With r²SCAN+rVV10, we obtain for ZrN (100) surface, bare before adsorption, with 14.3 × 10¹⁴ S atoms/cm² adsorbed (0.84 nm^2 surface supercell) (remark: a rebuilt layer, which a real surface needn't reach; from a provisional projection; its electronic state is in doubt; the slab may be too thin) a mean S-Zr ICOHP (added S bonded to 4 Zr, with at least one of those over 0.6 Å above it) of -2.67 eV and a mean S-Zr bond order ICOBI (added S bonded to 4 Zr, with at least one of those over 0.6 Å above it) of 0.45.